Computed values

## Ba3Cu2Te in Cmmm, orthorhombic
a learned potential, which relaxed it where DFT didn't results
equilibrium volume predicted by a machine-learned interatomic potential: 38.34 Å³/atom
ML-potential formation energy at its own relaxed geometry: -0.593 eV per atom
ML-potential energy above competing phases at the potential's own optimised structure: 134 meV atom⁻¹

## BiTiF6 in C2/m, monoclinic
the learned potential PET-MAD, at its own relaxed structure and not DFT's results
equilibrium volume predicted by a machine-learned interatomic potential: 15.02 Å³/atom
ML-potential formation energy at its own relaxed geometry: -3.066 eV per atom
ML-potential energy above competing phases at the potential's own optimised structure: 79 meV atom⁻¹

## Rh2CuH3 in Immm, orthorhombic
a learned potential, which relaxed it where DFT didn't results
equilibrium volume predicted by a machine-learned interatomic potential: 7.84 Å³/atom
ML-potential formation energy at its own relaxed geometry: 0.058 eV per atom
ML-potential energy above competing phases at the potential's own optimised structure: 67 meV atom⁻¹

## La2YAl2 in P4/mbm, tetragonal
a learned potential, which relaxed it where DFT didn't results
equilibrium volume predicted by a machine-learned interatomic potential: 29.66 Å³/atom
ML-potential formation energy at its own relaxed geometry: -0.338 eV per atom
ML-potential energy above competing phases at the potential's own optimised structure: 33 meV atom⁻¹

## KMgBO3 in P63/mmc, hexagonal
a learned potential, which relaxed it where DFT didn't results
equilibrium volume predicted by a machine-learned interatomic potential: 10.85 Å³/atom
ML-potential formation energy at its own relaxed geometry: -2.698 eV per atom
ML-potential energy above competing phases at the potential's own optimised structure: 60 meV atom⁻¹

## PtBeSi in P4/nmm
a learned potential, which relaxed it where DFT didn't results
equilibrium volume predicted by a machine-learned interatomic potential: 12.60 Å³/atom
ML-potential formation energy at its own relaxed geometry: -0.414 eV per atom
ML-potential energy above competing phases at the potential's own optimised structure: 130 meV atom⁻¹

## NbPb3SiP in P4/nmm, tetragonal
a learned potential, which relaxed it where DFT didn't results
equilibrium volume predicted by a machine-learned interatomic potential: 22.27 Å³/atom
ML-potential formation energy at its own relaxed geometry: -0.283 eV per atom
ML-potential energy above competing phases at the potential's own optimised structure: 87 meV atom⁻¹

## Ti6PdSb2 in P-62m, hexagonal
the learned potential PET-MAD, at its own relaxed structure and not DFT's results
equilibrium volume predicted by a machine-learned interatomic potential: 18.03 Å³/atom
ML-potential formation energy at its own relaxed geometry: -0.470 eV per atom
ML-potential energy above competing phases at the potential's own optimised structure: 55 meV atom⁻¹

## Ti2NbP2H2 in R-3m, rhombohedral
a learned potential, which relaxed it where DFT didn't results
equilibrium volume predicted by a machine-learned interatomic potential: 11.88 Å³/atom
ML-potential formation energy at its own relaxed geometry: -0.830 eV per atom
ML-potential energy above competing phases at the potential's own optimised structure: 41 meV atom⁻¹

## Ti3PtBe3Si2 in P-62m, hexagonal
a learned potential, which relaxed it where DFT didn't results
equilibrium volume predicted by a machine-learned interatomic potential: 12.87 Å³/atom
ML-potential formation energy at its own relaxed geometry: -0.626 eV per atom
ML-potential energy above competing phases at the potential's own optimised structure: 38 meV atom⁻¹

## RhPb3 in P63/mcm, hexagonal
the learned potential PET-MAD, at its own relaxed structure and not DFT's results
equilibrium volume predicted by a machine-learned interatomic potential: 26.62 Å³/atom
ML-potential formation energy at its own relaxed geometry: -0.029 eV per atom
ML-potential energy above competing phases at the potential's own optimised structure: 86 meV atom⁻¹

## Ba3AsO in R-3c
a learned potential, which relaxed it where DFT didn't results
equilibrium volume predicted by a machine-learned interatomic potential: 29.03 Å³/atom
ML-potential formation energy at its own relaxed geometry: -1.692 eV per atom
ML-potential energy above competing phases at the potential's own optimised structure: 120 meV atom⁻¹